Calculated properties

Lu2O2S (P-3m1) by GGA-PBEsol => volume per atom 15 Å^3/atom
rhombohedral AsAt3 (R-3) by rev-vdW-DF2 => compression modulus 15 GPa
tetragonal Ca2AlBiO6 (I4/m) by GGA-PBEsol => heat of formation -2.4 eV/atom
NbPt6Ga (P4/mmm) by HSE06 => density of states N(E) averaged over approximately EF ± 0.2 eV 0.123 states/eV per atom
orthorhombic LaNiSn2 (Cmcm), -0.8% (001) biaxial strain by r²SCAN => density of states N(E) averaged over approximately EF ± 0.2 eV 0.451 states/eV per atom, energy difference ΔE with respect to the unstrained lattice 1.463 meV per atom, average in-plane stress (σxx + σyy)/2 (tensile > 0) -1.192 GPa
cubic Mn2Co21B6 (Fm-3m) by r²SCAN => magnetic moment 1.3 μB/atom
Sb2Ga2SSe5 (P-3m1) by PBEsol+D3 (remark: doubtful: it includes the strain energy of another functional's geometry) => heat of formation -0.4 eV/atom
hexagonal SnGe (P63/mmc) by AM05 (remark: doubtful: it includes the strain energy of another functional's geometry) => heat of formation 0.2 eV/atom